Calculated properties

r2SCAN+rVV10 predicts that In8As7P (#216) has a bulk modulus of 61 GPa.

r2SCAN+rVV10 gives Cu2SrSiTe4 (#121) a calculated least direct gap of 0.21 eV.

r²SCAN predicts that CrBe3N4 (#215) has a volume of 8.1 Å³/atom.

r²SCAN gives Pb13Ga2Y5 (#123) a highest vibration at Γ, without the longitudinal shift of 157 cm⁻¹, a lowest optical vibration of 18 cm⁻¹ and a frequency of Y in step with its own copies of 103 cm⁻¹.

Boltzmann equation in PET-MAD, on a structure that the potential relaxed and DFT didn't predicts that NaAg3Sn4Ge3Si3As12 (R3) (temperature: 300) has a mean lattice thermal conductivity at 300 K by the Boltzmann equation in a learned potential of 0.90 W/(m K), a lattice thermal conductivity in its best direction at 300 K by the Boltzmann equation in a learned potential of 0.96 W/(m K), a lattice thermal conductivity in its worst direction at 300 K by the Boltzmann equation in a learned potential of 0.78 W/(m K), a ratio of the best direction's lattice thermal conductivity to the worst's at 300 K by the Boltzmann equation in a learned potential of 1.22, a mean lattice thermal conductivity with one isotope of each element at 300 K by the Boltzmann equation in a learned potential of 0.90 W/(m K) and a mean width of the phonons, as a share of their frequency, at 300 K by the Boltzmann equation in a learned potential of 2.16 %.

r²SCAN gives Zr7Ca2O16 (#2) an electronic permittivity of 4.48, a lowest optical vibration at Γ of -28 cm⁻¹ and a highest vibration at Γ, with the longitudinal shift of 817 cm⁻¹.

r2SCAN+U predicts that NiAs2O4 (#135) has a net magnetic moment of 0.00 μB/atom.

G0W0 from r2SCAN predicts that B6O (R-3m) (start: r²SCAN) has a least direct gap by G0W0 from r2SCAN of 3.20 eV and an excess of the least direct gap over the band gap by G0W0 from r2SCAN of 0.00 eV.

r²SCAN predicts that PdCoNaO4 (#74) has a volume of 11.0 Å³/atom.

r2SCAN with independent particles and HSE06's gap, at long wavelengths predicts that Li12B2P6O16 (#4) has a long-wave birefringence by independent particles of 0.216 and a long-wave refractive index by independent particles of 1.84.

r²SCAN predicts that Be14Pd2CoLi (#156) (spin-orbit: if heavy) has a phonon-limited resistivity at 300 K along the best direction in r2SCAN, with any correction for spin-orbit coupling of 15.30 μΩ cm, a ratio of the highest to the lowest resistivity by direction in r2SCAN, with any correction for spin-orbit coupling of 1.62, a phonon-limited resistivity at 77 K by Ziman's formula in r2SCAN, with any correction for spin-orbit coupling of 0.88 μΩ cm, a rise of the phonon-limited resistivity with temperature at 300 K of 0.504 % per K, a Drude lifetime of the electrons at 300 K in r2SCAN, with any correction for spin-orbit coupling of 17.7 fs and a plasma energy in r2SCAN, with any correction for spin-orbit coupling of 3.96 eV.

In the lab, InN (wurtzite, P63mc) shows a band gap of 0.7 eV (298 K, approximate). HSE06 predicts that InN (Pbam) has a calculated band gap of 0.71 eV.